r2SCAN meta-GGA run on Y3Si5ON9 [Pbcm] finished: hole mass (along b) = 0.94 m_e, hole mass (along a) = 1.1 m_e, hole mass (along c) = 1.2 m_e